Simulation summary

Formula, Space group, Functional, Remark, "Energy of mixing ΔE_mix (reference states: Ca3As2P and Sr3As2P, both in space group P-62m) [meV atom⁻¹]"
Sr3Ca3As4P2, P-62m, DFT (LDA), doubtful: it includes the strain energy of another functional's geometry, 13.73
SrCa2As2P, Amm2, DFT (LDA), doubtful: it includes the strain energy of another functional's geometry, 12.39